First-principles data

* WCo2Pt (space group I-4m2), neutral W vacancy, 36-atom cell: PBEsol density of states within about 0.4 eV of the Fermi level 0.967 states/eV per atom, spin polarisation near the Fermi level -35.45 %, net spin moment of the cell 15.48 μB, largest spin moment on one atom 1.218 μB
* MgRh2Zn (space group P4/mmm), neutral Rh-on-Mg antisite, 32-atom cell: HSE06 density of states within about 0.4 eV of the Fermi level 0.424 states/eV per atom
* NbCo3Al2 (space group P4/mmm): r2SCAN+rVV10 density of states within about 0.4 eV of the Fermi level 0.515 states/eV per atom
* Ca2Rh3As (space group R-3m), neutral Rh vacancy, 24-atom cell: SG4 density of states within about 0.4 eV of the Fermi level 0.541 states/eV per atom